Simulation summary

[r²SCAN+U+rVV10] Cu2VO3(AsO4) (P-1), (001) surface: γ_surf = 0.8 J m⁻²
[r2SCAN] triclinic iron titanium oxide Fe₁₁Ti₅O₂₄(110) slab (P1) (remark: may be polar): γ_surf = 0.9 J m⁻²